Calculated properties

Ni(CH3N(CH3)CH2C(CH3)O) adsorbed on Al-terminated Ni2Al3(10-11) was studied in rev-vdW-DF2, where its longest C-N bond length within the adsorbate equals 1.50 Å.